Computed values

According to r²SCAN+rVV10, 4-atom gold cluster on the (111) surface of iridium (lowest flat-lying form) has a d_min(Au-Au) in the cluster of 2.80 Å, a closest contact with a surface Ir atom of 2.69 Å, a qB(cluster) of -0.30 e, a Hirshfeld-partitioned net spin moment on the supported cluster of 0.0 μ_B and a cluster/support interaction energy with the isolated cluster kept at its adsorbed geometry (positive for attraction) of 8.24 eV. According to r²SCAN+rVV10, Au_6 on clean TiC(100) (lowest flat-lying form) has a d_min(Au-Au) in the cluster of 2.66 Å, a closest contact with a surface C atom of 2.15 Å, a qB(cluster) of -0.93 e, a Hirshfeld-partitioned net spin moment on the supported cluster of 0.0 μ_B and a cluster/support interaction energy with the isolated cluster kept at its adsorbed geometry (positive for attraction) of 6.52 eV. At the r²SCAN+rVV10 level, Au_2 supported on CH₃-passivated Si(111), every top-layer Si atom capped by a single CH₃ (lowest heaped or upright form) (remark: may include a change of the surface itself) shows a d_min(Au-Au) in the cluster of 2.47 Å, a closest contact with a surface H atom of 1.98 Å, a qB(cluster) of -0.12 e, a Hirshfeld-partitioned net spin moment on the supported cluster of 0.0 μ_B and a cluster/support interaction energy with the isolated cluster kept at its adsorbed geometry (positive for attraction) of 0.84 eV. According to r²SCAN+rVV10, a 3-atom Au cluster on bare MgO(100) (lowest heaped or upright form) has a d_min(Au-Au) in the cluster of 2.55 Å, a closest contact with a surface O atom of 2.23 Å, a qB(cluster) of -0.49 e, a Hirshfeld-partitioned net spin moment on the supported cluster of 0.7 μ_B and a cluster/support interaction energy with the isolated cluster kept at its adsorbed geometry (positive for attraction) of 2.61 eV. According to PBEsol, an Au cluster of 5 atoms on θ-TaN(0001) with the next N layer fully replaced by NH (lowest flat-lying form) (remark: an idealized termination) has a d_min(Au-Au) in the cluster of 2.57 Å, a closest contact with a surface H atom of 2.36 Å, a qB(cluster) of -0.61 e, a Hirshfeld-partitioned net spin moment on the supported cluster of 0.0 μ_B and a cluster/support interaction energy with the isolated cluster kept at its adsorbed geometry (positive for attraction) of 1.65 eV. At the r²SCAN+rVV10 level, a cluster of 6 Au atoms on TiN(111) where the next N layer is replaced in full by NH (lowest flat-lying form) (remark: an idealized termination) shows a d_min(Au-Au) in the cluster of 2.63 Å, a closest contact with a surface H atom of 2.36 Å, a qB(cluster) of -0.49 e, a Hirshfeld-partitioned net spin moment on the supported cluster of 0.0 μ_B and a cluster/support interaction energy with the isolated cluster kept at its adsorbed geometry (positive for attraction) of 2.20 eV. According to r²SCAN+rVV10, Au_4 cluster on the clean W-terminated WC(0001) surface (lowest flat-lying form) has a d_min(Au-Au) in the cluster of 2.86 Å, a closest contact with a surface W atom of 2.66 Å, a qB(cluster) of -2.03 e, a Hirshfeld-partitioned net spin moment on the supported cluster of 0.0 μ_B and a cluster/support interaction energy with the isolated cluster kept at its adsorbed geometry (positive for attraction) of 10.78 eV. At the r²SCAN+rVV10 level, 4-atom gold cluster on the (110) surface of tungsten (lowest heaped or upright form) shows a d_min(Au-Au) in the cluster of 2.70 Å, a closest contact with a surface W atom of 2.69 Å, a qB(cluster) of -1.66 e, a Hirshfeld-partitioned net spin moment on the supported cluster of 0.0 μ_B and a cluster/support interaction energy with the isolated cluster kept at its adsorbed geometry (positive for attraction) of 11.01 eV.